DFT results

r2SCAN+rVV10 gives a TlBi5B10O24(100) slab [No. 4] a semi-local DFT ionization potential (IP) of 8.26 eV and a semilocal EA of 5.77 eV. r2SCAN+rVV10 gives BeB12H12 [C2/m] a hole self-trapping energy of 0.37 eV and a self-trapped hole (STH) level above Ev of 1.01 eV. r2SCAN gives Mn4CoCSb4 [I4/m] a modulus of rigidity (G) of 24 GPa and a Young's modulus E of 62 GPa. r2SCAN gives CeMoO4Cl [No. 12] a formation energy of -2.7 eV per atom. HSE06 predicts that Cu3Si2AsSe4 [Cm] has a formation energy of -0.4 eV per atom. r2SCAN predicts that K2TiO2(O2) [C2/c] has a modulus of rigidity (G) of 26 GPa and a Young's modulus E of 68 GPa. HSE06 gives Zn6Ga11Al3Ge6N26 [No. 143] a calculated minimum direct band gap of 2.87 eV and a calculated band gap including spin-orbit coupling of 2.87 eV. HSEsol gives La2GaAlO6 [No. 148] an average volume per atom of 11 Å³ per atom. r2SCAN predicts that gallium telluride [No. 160] has an ε∞ (r2SCAN) of 8.56. Experimentally, GaTe (C2/m) has an electronic permittivity of 6.2. r2SCAN+rVV10 gives HgF2·H2O [P21/c] a magnetic moment of 0.0 Bohr magnetons per atom. r2SCAN gives CuAu3Al2 [No. 26] a formation energy of -0.3 eV per atom. HSE06 predicts that Li3Tc2O8F [Pnma] has a calculated electronic band gap of 4.6 eV. r2SCAN predicts that zinc hexafluorostannate [No. 148] has an ε∞ (r2SCAN) of 2.25. r2SCANh gives Sr8AuSn7O24 [No. 2] a calculated electronic band gap of 1.6 eV. r2SCAN predicts that K2C2O4·H2O [C2/c] has a modulus of rigidity (G) of 11 GPa and a Young's modulus E of 30 GPa. RPBE gives the (201) surface of Hf3WC4 [Cmmm] (slab: large) a ΔE_H (RPBE) of 0.11 eV. HSE06 predicts that stannite copper zinc germanium sulfide [No. 121] has a calculated minimum direct band gap of 1.64 eV and a calculated band gap including spin-orbit coupling of 1.63 eV. When it is measured, the band gap is 2.25 eV (stannite, 300 K, direct). G0W0 from r2SCAN gives GaGeH3CO3 [No. 2] a calculated Eg (G0W0) of 6.69 eV. HSE06 gives Li31ZnO(CN2)15(OH) [No. 8] a calculated electronic band gap of 4.5 eV. r2SCAN gives an YPt2Al(10-13) slab [No. 194] an E_vac − EF of 3.9 eV. r2SCAN predicts that the neutral V_Se defect in Ba4As2Se [No. 9] has a ΔM_tot per vacancy of 0.00 Bohr magnetons. r2SCAN predicts that the neutral V_O defect in Ba2CuNbO6 [No. 225] (O-rich limit) has a defect formation enthalpy ΔHf of 1.4 eV. HSE06 gives Cs2MgO2 [No. 72] a calculated electronic band gap of 3.5 eV. r2SCAN predicts that hafnium germanate [No. 141] has a crystal density of 7.52 g/cm³, an energy relative to competing phases of 20 meV atom⁻¹ and an E_coh of 6.41 eV per atom.